First-principles data

rhombohedral Ca1 In3 Mg1 Sr3 (R3m, rhombohedral) by mBEEF (remark: doubtful: it includes the strain energy of another functional's geometry) -> formation energy referenced to the R-3m phases of Sr4MgIn3 and Ca4MgIn3 10.30 meV/atom